{"formula": "SnCuIrMg", "sg": "F-43m, no. 216", "xc": "r²SCAN", "Fermi-level density of states g(EF) in the presence of SOC [per eV per atom]": 0.39}
{"formula": "Ga3NiCo", "sg": "P2/m, no. 10", "xc": "r²SCAN", "maximum ρλ over the transport axes [×10⁻¹⁶ Ω m²]": 18.7, "transport spin polarization Pt [%]": 22}
{"formula": "MoW2Ta6", "sg": "C2/m, no. 12", "xc": "r²SCAN", "Fermi-level density of states g(EF) in the presence of SOC [per eV per atom]": 0.87}
{"formula": "AlBeB", "sg": "F-43m, no. 216", "xc": "r²SCAN", "elastic tensor component C11 [GPa]": 394, "elastic tensor component C12 [GPa]": 21.5, "elastic tensor component C44 [GPa]": 119}
{"formula": "Fr5AgPoO2", "sg": "P4/mmm", "xc": "HSE06", "calculated smallest valence-to-conduction band separation at the same k-point [eV]": 1.63, "bandgap calculated with spin–orbit coupling (SOC) [eV]": 1.34, "calculated SOC-corrected minimum direct gap [eV]": 1.36}
{"formula": "Y2ZrNiCu2Al3", "sg": "Amm2", "xc": "r²SCAN", "avg. Bader charge (Y) [e]": 1.59, "avg. Bader charge (Zr) [e]": 1.40, "avg. Bader charge (Ni) [e]": -2.83, "avg. Bader charge (Cu) [e]": -1.76, "avg. Bader charge (Al) [e]": 0.59}
{"formula": "Ni2CoTi3", "sg": "P4/mmm, no. 123", "xc": "r²SCAN", "real permittivity ε′ at 633 nm": 6.6, "imaginary relative permittivity (2nk) at 633 nm": 11}
{"formula": "IrRhNbTi", "sg": "I-4m2, no. 119", "xc": "r²SCAN", "magnetization M [μB per atom]": 0.00}
{"formula": "TiZrAs2", "sg": "P-3m1, no. 164", "xc": "r²SCAN", "G [GPa]": 73.6, "Young's modulus E [GPa]": 185, "Poisson coefficient": 0.25, "density ρ [g/cc]": 6.35, "bulk modulus of elasticity [GPa]": 125, "universal anisotropy index A^U": 0.73}
{"formula": "C12H12Cl3FN4O3S", "sg": "P1, no. 1", "xc": "r2SCAN+rVV10", "minimum C–Cl interatomic distance [angstrom]": 1.72}
{"formula": "SrHgGeSe4", "sg": "Ama2", "xc": "r2SCAN+rVV10", "E_f [eV atom⁻¹]": -0.91}
{"formula": "Ga4SiSe7", "sg": "Pc, no. 7", "xc": "r2SCAN+rVV10 shifted to the HSE06 gap", "long-wavelength refractive index": 2.63, "high-frequency relative permittivity": 6.89, "refractive index at a wavelength of 589 nm": 2.86, "birefringence in the long-wavelength limit": 0.101, "double refraction for 589 nm light": 0.147, "energy at which direct absorption first reaches 1 per micrometre [eV]": 2.60}